{"formula": "intermetallic V4Rh4Co", "sg": "No. 139", "case": "(0 0 1) surface, 7.3 Å film", "xc": "r²SCAN", "density of states within about 0.2 eV of the Fermi level [states/eV per atom]": 1.296}
{"formula": "BaSrAgBi", "sg": "F-43m", "case": "(110) surface, 8.6 Å film", "xc": "r²SCAN+SOC", "remark": "doubtful: the gap is so narrow that the bands may be crossed or inverted", "calculated band gap [eV]": 0.1}
{"formula": "C14 Be2Re", "case": "(10-10) surface, 11.3 Å film", "xc": "GGA-PBEsol", "work function [eV]": 4.6}
{"formula": "SrZn2Al5", "sg": "Immm", "case": "(010) surface, 14.6 Å film", "xc": "MACE-MPA-0 (machine-learned potential)", "surface energy [J/m2]": 0.8}
{"formula": "cubic PdSe2", "case": "beryllium substitutional on palladium, 1 in 16", "xc": "r²SCAN+SOC", "remark": "doubtful: it includes the strain energy of another functional's geometry", "substitution energy [eV]": 0.3}
{"formula": "LiNi2Si", "case": "(110) film, about 10 Å thick, with Mg for the outermost Li", "xc": "GGA-PBEsol", "work function [eV]": 3.9}
{"formula": "intermetallic Co4PtNi2", "sg": "No. 160", "xc": "EAM (force field)", "bulk modulus [GPa]": 177}
{"formula": "KGdPdO3 (potassium gadolinium palladium oxide)", "sg": "No. 12", "case": "(1 0 0) surface, 6.3 Å film", "xc": "HSEsol", "calculated band gap [eV]": 2.3}